{"formula": "B₂Hf₂Ru₅Si", "sg": "P4/mbm", "xc": "r2SCAN", "calculated Eg^SOC [eV]": 0.00}
{"formula": "AuBa₂Ga₃Pd₄", "sg": "P-4m2", "xc": "r2SCAN", "calculated Eg^SOC [eV]": 0.00}